Calculations on orthorhombic La5Sb2Sn2 [Cmce, No. 64] with DFT (r2SCAN) yield a TC of 57 K, a MFA critical temperature Tc of 73 K, a paramagnetic Curie–Weiss temperature of 73 K, a width of the magnon spectrum of 65 meV, a stiffness constant D in the magnon dispersion E = Dq² of 357 meV Å² and an exchange constant A of 0.45 pJ/m. Calculations on tetragonal CoGa2V [P4/mmm, No. 123] with DFT (r2SCAN) (remark: The state that began with all its spins parallel has moments of quite other sizes and reversed spins on V, and lies 8.3 meV per spin above this order in r2SCAN, which is far less than spins in those directions do in the model. So its spins don't follow the model, and none of these values can be relied on) yield a paramagnetic Curie–Weiss temperature of -120 K. With DFT (r2SCAN), we obtain for orthorhombic CaO5Se2 [Pbcn, No. 60] (for T = 300 K) a heat-carrier mean free path (median) of 3.9 nm. With DFT (r2SCAN), we obtain for orthorhombic CoGa2Sr [Cmcm, No. 63] a paramagnetic Curie–Weiss temperature of -187 K. With DFT (r2SCAN), we obtain for PdPt3Ga4 [R3] a zz component of the Pt electric-field-gradient tensor in its principal axis system of 1.41 ×10²¹ V/m² and a quadrupole asymmetry parameter for platinum of 0.76. With r²SCAN with HSE06 band edges, we obtain for a missing O atom in cubic Cd3MgO4 [P-43m, No. 215] (defect formation energy minimized over growth conditions) (remark: further charges may be stable) a formation energy at the VBM for charge state 0 of 0.50 eV. With DFT (r2SCAN), we obtain for Nb6PtSb [Pm-3] an A^U of 0.47. With r²SCAN with spin–orbit coupling, we obtain for SrMnS2 [Cmcm] a local orbital moment on Mn for spin quantisation along the c axis of 0.006 Bohr magnetons and a Mn orbital moment for magnetization along [−0.38 1 0] of 0.006 Bohr magnetons. With DFT (r2SCAN), we obtain for orthorhombic Ag2BaS4V [I222, No. 23] an Ag RMS displacement per axis at 0 K of 0.056 Å, a Ba RMS displacement per axis at 0 K of 0.044 Å, a V RMS displacement per axis at 0 K of 0.048 Å and a S RMS displacement per axis at 0 K of 0.059 Å. Calculations on monoclinic In2Pd3Pt2 [C2/m, No. 12] with DFT (r2SCAN) yield a zz component of the Pt electric-field-gradient tensor in its principal axis system of -5.09 ×10²¹ V/m² and a quadrupole asymmetry parameter for platinum of 0.26. With DFT (r2SCAN), we obtain for the 193Ir Mössbauer spectrum of SrIr2In5 [Immm] an Ir Mössbauer ΔEQ of 1.68 mm/s, a zz component of the Ir electric-field-gradient tensor in its principal axis system of 9.69 ×10²¹ V/m² and a quadrupole asymmetry parameter for iridium of 0.88. With DFT (r2SCAN), we obtain for tetragonal AuIr2Ti3 [P4/mmm, No. 123] a TC of 180 K. Calculations on rhombohedral BiO6Sr4 [R-3c, No. 167] with hybrid DFT (HSE06) yield a maximum magnitude of the atomic-sphere moment μ(O) of 0.13 Bohr magnetons and a maximum magnitude of the atomic-sphere moment μ(Bi) of 0.12 Bohr magnetons. With DFT (r2SCAN), we obtain for VAuAl [P4/nmm] a V-projected spin moment magnitude from a calculation with spin-orbit coupling of 1.13 Bohr magnetons. With DFT (r2SCAN), we obtain for tetragonal In3Pd2Rh [P4/mmm, No. 123] a compression modulus of 144 GPa. With HSE06 with spin–orbit coupling, we obtain for triclinic N2OSrW [P1, No. 1] a Seebeck coefficient S (undoped, DOS scattering, 600 K) of -730 μV/K. With hybrid DFT (HSE06), we obtain for a defect pair of a missing O atom and a Mg-on-Al substitution in rhombohedral AlLaO3 [R-3c, No. 167] (remark: a level of Mg_Al–v_O may be missing; shallow levels aren't counted) a maximum stable charge of 2 e and a min. stable charge state of -1 e. Calculations on tetrataenite (FeNi) with r²SCAN with spin–orbit coupling yield a local orbital moment on Fe for spin quantisation along the c axis of 0.053 Bohr magnetons and a m_orb(Fe) for M ∥ a of 0.049 Bohr magnetons. With r²SCAN with HSE06 band edges, we obtain for the ErS/Ga2AsSb(001) metal-semiconductor junction (remark: this method failed its lab check; 4f levels left out) a barrier height ΦBn of -0.24 eV. Calculations on a F-on-O substitution in tetragonal O3W [P-42_1m, No. 113] (Wyckoff position 4e at (0.24, 0.74, 0.51)) with r²SCAN with HSE06 band edges (remark: further charges may be stable; The perfect crystal gains by a distortion that a defect or a carrier set off in another calculation, so it is probably unstable at 0 K, and these numbers are for the undistorted form; Its formation energy is below zero at every Fermi level, so either the crystal takes up this defect in bulk, or a competing phase that would limit it isn't listed) yield a (0/+) CTL above the VBM of 2.47 eV. With r²SCAN+rVV10 with HSE06 band edges, we obtain for a BiI3/PbI2 heterobilayer (remark: this method failed a lab check: barrier for holes) a VBO (PbI2 relative to BiI3) of 0.016 eV. With r²SCAN with spin–orbit coupling, we obtain for orthorhombic CoPY2 [Amm2, No. 38] a magnetic anisotropy constant K of 0.049 MJ/m³ and a magnetocrystalline anisotropy (MCA) of 0.025 meV per magnetic atom. With r²SCAN+rVV10, we obtain for SrAu2Se2 [I41/amd] a zz component of the Au electric-field-gradient tensor in its principal axis system of -42.1 ×10²¹ V/m² and a quadrupole asymmetry parameter for gold of 0.33. Calculations on orthorhombic MnPt6Rh5 [Immm, No. 71] with DFT (r2SCAN) yield a quadrupole asymmetry parameter for manganese of 0.43. With r²SCAN with spin–orbit coupling, we obtain for holes in tetragonal BaMg2Sn2 [P4/nmm, No. 129] (remark: The undoped crystal's own electrons and holes change the coefficient by 10 μV/K or more up to 10²¹ per cm³ at 300 K, up to 10²¹ at 600 K and up to 10²¹ at 900 K, and the second set's often at heavier doping and lower temperature too. Those values, of which some even have their sign reversed, hang on the overlap, and on giving electrons and holes the same relaxation time. r2SCAN can close a real gap. HSE06 gives these bands no gap) a S at carrier concentration 1e+18 cm⁻³ and T = 600 K of 3 μV/K and a S at carrier concentration 1e+19 cm⁻³ and T = 600 K of 3 μV/K. Calculations on a missing O atom in strontium vanadate fluorapatite (FO12Sr5V3) (6h site at (0.53, 0.13, 0.25)) with DD-RSH-CAM (remark: further charges may be stable) yield a (+/2+) CTL below the CBM of 3.67 eV. Calculations on cubic Co6La12Ni [Im-3, No. 204] with r²SCAN with spin–orbit coupling yield a local orbital moment on La for spin quantisation along the c axis of -0.005 Bohr magnetons, a local orbital moment on Ni for spin quantisation along the c axis of 0.028 Bohr magnetons, a La orbital magnetic moment (spin quantization axis along b) of -0.004 Bohr magnetons and a Ni orbital magnetic moment (spin quantization axis along b) of 0.026 Bohr magnetons. Calculations on CuHgInTe3 [Cm] with r²SCAN+rVV10 yield a Cu RMS displacement per axis at 0 K of 0.054 Å, a Hg RMS displacement per axis at 0 K of 0.046 Å, an In RMS displacement per axis at 0 K of 0.044 Å and a Te RMS displacement per axis at 0 K of 0.041 Å. Calculations on a Sm-on-Na substitution in monoclinic Ga2GeNa2O6 [C2/m, No. 12] (defect formation energy minimized over growth conditions) with r²SCAN with HSE06 band edges (remark: further charges may be stable) yield a ΔHf (EF = E_VBM + Eg/2) of 0.88 eV. With r²SCAN+rVV10, we obtain for the Ti(0001)/1L SnSe junction (remark: the sheet didn't stay whole) an interlayer distance of 1.886 Å. With DFT (r2SCAN), we obtain for orthorhombic K2MoO8PSm [Ibca, No. 73] (for T = 300 K) an ω at 50% κph accumulation (100 nm grains) of 125 cm^-1. With DFT (r2SCAN), we obtain for orthorhombic Ga9Pt2Sc3 [Immm, No. 71] a zz component of the Pt electric-field-gradient tensor in its principal axis system of -4.36 ×10²¹ V/m² and a quadrupole asymmetry parameter for platinum of 0.19.